Computed values

When an O atom (of a hydroxyl; neighbours Zn at 1.86 Å (which has 3 O), Zn at 1.96 Å (5 O); H at 0.983 Å; 0.98 Å from the defect) at interstitial H (charge +1; as a hydroxyl; nearest metals Zn at 2.3 Å, Zn at 2.4 Å, Ga at 2.5 Å, Ga at 2.8 Å and In at 3.2 Å) in amorphous InGaZnO4 (cooled at 270 K/ps) is calculated with LAK on r²SCAN geometries (remark: such values missed their lab check; a learned potential made the glass), the quadrupole coupling C_Q of ¹⁷O is 6.10 MHz and the field-gradient asymmetry η is 0.45.